Computed values

transition-state theory on HSE06-D3(BJ)//r2SCAN+rVV10 with a CCSD(T) cluster correction run on α-cristobalite SiO2(101) slab with 4.9 single Si–OH groups per square nanometer of surface, reaction O-H* + BH3 → O-BH2* + H2 (first ligand exchange), cell area 1.63 nm² (remark: r2SCAN+rVV10 missed its lab check on barriers) finished: log10 surface reaction rate constant (s⁻¹, from the adsorbed state, 300 °C) = 3.2, log10 surface reaction rate constant (s⁻¹, from the adsorbed state, 400 °C) = 4.4